[r2SCAN+rVV10] CsTlGeS3 (P-1): germanium electric field gradient (V_zz) = 7.43 ×10²¹ V/m², η of the EFG at Ge = 0.84, absolute value of the nuclear quadrupole coupling constant of germanium = 35.2 MHz, frequency of the uppermost Ge NQR line = 5.52 MHz
[r2SCAN+U] Sr3Ti2VO8 (P-3m1): average volume of strontium atoms by Bader partitioning = 17.1 Å^3, average volume of titanium atoms by Bader partitioning = 8.0 Å^3, average volume of vanadium atoms by Bader partitioning = 9.3 Å^3, average volume of oxygen atoms by Bader partitioning = 15.2 Å^3